Calculated properties

AgNi4Sc (F-43m, cubic)
functional: r²SCAN
electrons per atom (filled shells, Sc 3d): 2.0
band centre from the Fermi level (filled shells, Sc 3d): -2.29 eV
electrons per atom (filled shells, Ni 3d): 8.9
band centre from the Fermi level (filled shells, Ni 3d): -1.84 eV
electrons per atom (filled shells, Ag 4d): 9.8
band centre from the Fermi level (filled shells, Ag 4d): -5.05 eV

PdSnTi (P63/mmc, hexagonal)
functional: r²SCAN
wavelength (dip in reflectance): 430 nm
reflectance (dip in reflectance): 42 %

NiSn (P6/mmm, hexagonal)
functional: r²SCAN
absorption of a small sphere in water (400 to 700 nm): 19 μm²/μm³
absorption of a small sphere in water (700 to 1350 nm): 5.2 μm²/μm³

KNdS2 (R-3m)
functional: r²SCAN+rVV10 shifted to the HSE06 gap
refractive index at 589 nm (across c): 2.32
refractive index at 589 nm (along c): 2.18

C3H6P2O3 (Pmn21)
functional: r²SCAN+rVV10 shifted to the HSE06 gap
refractive index at long wavelengths: 1.70
electronic permittivity: 2.88
refractive index at 589 nm: 1.72
birefringence at long wavelengths: 0.026
birefringence at 589 nm: 0.026
Abbe number: 43

InIr2Ta (P4/mmm, tetragonal)
functional: r²SCAN
states at the Fermi level per eV per atom of its element (Ir 5d): 0.37
states at the Fermi level per eV per atom of its element (Ta 5d): 1.01
states at the Fermi level per eV per atom of its element (In 5s): 0.027
states at the Fermi level per eV per atom of its element (In 5p): 0.092

Si6Ta5Ti5 (Amm2, orthorhombic)
functional: r²SCAN
states at Fermi level with spin-orbit coupling: 0.68 per eV per atom
cohesive energy with spin-orbit coupling: 6.25 eV/atom

In2Y (I41/amd, tetragonal)
functional: r²SCAN
electrons per atom (filled shells, Y 4d): 2.2
band centre from the Fermi level (filled shells, Y 4d): -1.74 eV
electrons per atom (filled shells, In 5s): 1.1
band centre from the Fermi level (filled shells, In 5s): -5.35 eV
electrons per atom (filled shells, In 5p): 2.0
band centre from the Fermi level (filled shells, In 5p): -2.50 eV